Simulation summary

We ran ωB97M-V without VV10//ωB97X-D3(BJ) on gaseous TaCl5(C2H4) (name: pentachloro(ethylene)tantalum) and found that its dipole moment is 2.18 D.